Calculated properties

Cr3S5SeV [#1]
functional: HISS
remark: not the ground state
net magnetization: 1.10 μ_B/atom

GeMn2 [#194], strained +3% in shear between [0001] and [11-20]
functional: LDA
net magnetization: 1.56 μ_B/atom

CoF6Sr [#166], +2.25% strain along [1-100], no Poisson relaxation
functional: r²SCAN
net magnetization: 0.62 μ_B/atom

Cr2MnSe4 [#2]
functional: SCAN+rVV10
net magnetization: 0.00 μ_B/atom

V2TiO5 [Cmcm], on the lattice of Al2TiO5
functional: PBEsol
net magnetization: 0.50 μ_B/atom

MnV4W [#216]
functional: r²SCAN
net magnetization: 0.29 μ_B/atom

Cu3O4Sr [#65], -1.5% [010] uniaxial strain
functional: PBEsol+U
net magnetization: 0.25 μ_B/atom

Cu2PtTi [#123], lattice parameters set to HfPtCu2 values
functional: BLYP
net magnetization: 0.27 μ_B/atom